DFT results

Compound & Symmetry & Case & Method & Remark & Result \\
\hline
Sn2SiGeO8 & C2 & neutral Ge-on-Sn antisite, 24-atom cell, from the pure elements & WC & doubtful: it includes the strain energy of another functional's geometry & defect formation energy -0.7 eV \\
MoPt4 (100) surface & I4/m & 15.5 Å thick & r2SCAN+SOC & - & N(E) within ~0.2 eV of EF 0.782 states/eV per atom \\